{"formula": "ordered PbTi₀.₅Zr₀.₅O₃", "sg": "P4/mmm", "xc": "rSCAN", "calculated E_gap [eV]": 2.64}
{"formula": "NiSbTe₄", "sg": "P2/m", "case": "+1.6% strain along [100], no Poisson relaxation", "xc": "PBE+D3(BJ)", "average nearest-neighbour interatomic distance [Å]": 2.703, "shortest Ni–neighbor distance in the first coordination shell [Å]": 2.632, "first-shell Ni bond distance (max.) [Å]": 2.653}
{"formula": "anatase-type SnO₂", "case": "-2% axial strain in the [110] direction", "xc": "DFT (PBE)", "strain energy [meV atom⁻¹]": 1.720, "stress along the uniaxial loading direction (positive for tension) [GPa]": -1.861}
{"formula": "NiFe", "sg": "R3̄m", "xc": "PW91", "N(E) within ~0.2 eV of E_F [states/eV per atom]": 0.906, "average Fermi velocity [10⁵ m/s]": 3.452, "spin polarisation of the electronic states near the Fermi level [%]": -64.24, "maximum site-projected spin moment [μ_B]": 2.587, "measured": "Fe0.5Ni0.5 (alloy, Fm-3m): ordered moment = 2.6 μB (for Fe, neutron diffraction and magnetometry)"}
{"formula": "NaSbSeTe", "case": "sheet, uniaxial strain of -2.4% parallel to the shortest primitive vector", "xc": "DFT (PBEsol)", "lateral strain ε_lat (in-plane) [%]": 1.282}
{"formula": "CdSnO₂", "sg": "P4/nmm", "xc": "rVV10", "cell parameter a [Å]": 4.092, "cell parameter along the c axis [Å]": 8.140, "ρ [g/cc]": 6.412, "average nearest-neighbour interatomic distance [Å]": 2.253, "shortest O–neighbor distance in the first coordination shell [Å]": 2.233, "first-shell O bond distance (max.) [Å]": 2.314}
{"formula": "In3Ga2AlSb6", "sg": "P3m1", "xc": "PET-OMat-S (machine-learned potential)", "bulk modulus B_0 [GPa]": 40}
{"formula": "ordered Si₀.₅Ge₀.₅", "sg": "P2₁/m", "case": "ε_biax = +2.4% in the (001) plane", "xc": "GW (G₀W₀@PBE)", "calculated E_gap [eV]": 0.69, "measured": "Si0.5Ge0.5 (alloy, amorphous): optical gap = 1.45 eV (film, hydrogenated a-Si,Ge:H, about 50 at.% Ge, glow discharge, Tauc plot)"}
{"formula": "ZnSi₂O₅", "sg": "Cmcm", "xc": "SevenNet-l3i5 (machine-learned potential)", "bulk modulus B_0 [GPa]": 168}
{"formula": "Ge3Si3N8", "sg": "P3", "case": "+3% biaxial strain in the (11-20) plane, other dimensions held", "xc": "DFT (PBEsol)", "average nearest-neighbour interatomic distance [Å]": 1.797, "shortest Si–neighbor distance in the first coordination shell [Å]": 1.762, "first-shell Si bond distance (max.) [Å]": 1.802}
{"formula": "Na₆Cl₅Br", "sg": "Cmmm", "case": "(010) plane strained biaxially by -1.5%, remaining dimensions unchanged", "xc": "DFT (PBE)", "frequency of the lowest Γ-point optical mode (negative values denote imaginary frequencies) [cm⁻¹]": 60.47, "mean clamped-ion dielectric constant": 2.568, "long-wavelength refractive index n_∞ averaged over polarisation directions": 1.603}
{"formula": "Ag₂NiSn", "sg": "F4̄3m", "case": "-1.5% axial strain in the [001] direction", "xc": "PET-MAD-S 1.6 (machine-learned potential)", "strain energy [meV atom⁻¹]": 0.011, "stress along the uniaxial loading direction (positive for tension) [GPa]": -0.013}
{"formula": "ordered TiNb₀.₅Ta₀.₅Si₂", "sg": "Pmmm", "case": "ε_biax = +1.6% in the (010) plane", "xc": "PET-OMAD-S (machine-learned potential)", "V/N [Å³ per atom]": 15.2}
{"formula": "PbSnO3", "sg": "Amm2", "case": "+0.75% biaxial strain in the (010) plane", "xc": "DFT-LDA", "frequency of the lowest Γ-point optical mode (negative values denote imaginary frequencies) [cm⁻¹]": -70.66}
{"formula": "ordered Zr₀.₂₅Ti₀.₇₅O₂", "sg": "P2", "case": "under 15 GPa", "xc": "DFT (PBEsol)", "frequency of the lowest Γ-point optical mode (negative values denote imaginary frequencies) [cm⁻¹]": 81.26}
{"formula": "ThCu₂Sn₂", "sg": "P4/nmm", "case": "ε_biax = +1% in the (001) plane", "xc": "DFT (r2SCAN)", "V/N [Å³ per atom]": 20.9}